crystal	system	method	remark	work function Φ of the adsorbate/substrate system [eV]
Mo(110)-(2×1) with 0.5 ML of O in threefold hollow sites	intact adsorbed HfCl4, coverage 0.89 × 10¹⁴ cm⁻²	r2SCAN on r2SCAN+rVV10 geometries	at best metastable, as a reacted form is lower	5.62
adsorbate-free W(110)	reacted SiF4 (split into F3Si (on W) and F (on W)), coverage 0.88 × 10¹⁴ cm⁻²	r2SCAN on r2SCAN+rVV10 geometries	other products may be lower	5.25
adsorbate-free CoSi2(111) cut to expose an intact Si-Co-Si sandwich layer	intact adsorbed Hf(NEtMe)4, coverage 0.91 × 10¹⁴ cm⁻²	r2SCAN on r2SCAN+rVV10 geometries	-	3.23
pristine NiAl(110)	intact adsorbed HfCl4, coverage 1.08 × 10¹⁴ cm⁻²	r2SCAN on r2SCAN+rVV10 geometries	-	4.89
adsorbate-free Rh(111)	intact adsorbed ZrCl4, coverage 1.01 × 10¹⁴ cm⁻²	r2SCAN on r2SCAN+rVV10 geometries	-	4.97
adsorbate-free cubic-phase TaN(100) with structural distortion	reacted SiMe3(NMe2) (split into C3H9Si (on N) and C2H6N (on Ta)), coverage 0.65 × 10¹⁴ cm⁻²	r2SCAN on r2SCAN+rVV10 geometries	the thin slab distorts; the surface is metastable, as it has a lower form; other products may be lower	2.91
bare Ru(0001)	intact adsorbed hexafluorobutadiene, coverage 0.99 per nm²	r2SCAN on r2SCAN+rVV10 geometries	-	5.63
O/TiN(111) (1 ML in bulk-continuation N sites, 1/3 of the O present as OH)	intact adsorbed MoF6, coverage 1.08 × 10¹⁴ cm⁻²	r2SCAN on r2SCAN+rVV10 geometries	an idealized termination; may be in another magnetic state; a bond of the surface opens	5.41
bare NiSi (010) substrate (Pnma axes, b < a, c)	intact adsorbed BCl3, coverage 0.89 × 10¹⁴ cm⁻²	r2SCAN on r2SCAN+rVV10 geometries	the thin slab distorts; the surface is metastable, as it has a lower form; at best metastable, as a reacted form is lower	5.05
adsorbate-free Co(0001)	reacted RuCp2 (split into C10H9Ru (on Co) and H (on Co)), coverage 1.19 × 10¹⁴ cm⁻²	r2SCAN on r2SCAN+rVV10 geometries	other products may be lower	3.29
Ir(111), with a quarter layer of O in fcc hollows (2×2)	intact adsorbed SO2, coverage 0.98 per nm²	r2SCAN on r2SCAN+rVV10 geometries	a bond of the surface opens	5.88
pristine RuAl(110)	intact adsorbed CO2, coverage 1.00 × 10¹⁴ cm⁻²	r2SCAN on r2SCAN+rVV10 geometries	-	5.23
bare C54-TiSi2(001)	intact adsorbed BuSH, coverage 0.64 per nm²	r2SCAN on r2SCAN+rVV10 geometries	the thin slab distorts; the surface is metastable, as it has a lower form	3.17